With PBEsol, we obtain for the twin boundary on (50-51) in WC-type TaN (remark: not checked against measurements; a lower structure may exist) a work of separation of 4.02 J m-2.